## C4 Cr2 Si1 Zr1 (space group P3m1, trigonal)
MACE-MPA-0 (machine-learned potential) results
elastic tensor component C$_{44}$: 43.78 GPa
Poisson's ratio from the Hill-averaged bulk and shear moduli: 0.350
speed of sound (longitudinal, polycrystalline): 6.566 km s⁻¹
transverse acoustic velocity v$_T$ in polycrystalline form: 3.152 km s⁻¹
Debye temperature from elastic wave velocities: 469.5 K